Q: What does r2SCAN+SOC give for VNbI6 in No. 162?
A: The maximum atom-resolved spin moment is 2.469 μB and the largest single-atom μ_orb (magnitude) is 0.033 μB.